First-principles data

## Cu [Fm-3m], Si_Cu-O_i pair, 108-site supercell, 3.28 Å apart, sharing 3 host neighbours, O beside 6 Cu
r²SCAN results
closest O-Cu contact: 1.95 Å